Calculations on Ca6N2Te3 [R-3c] with HSEsol yield a calculated band gap of 2.82 eV.
With r2SCAN+rVV10, we obtain for Ca3C12BrF [No. 156] a calculated band gap of 0.00 eV.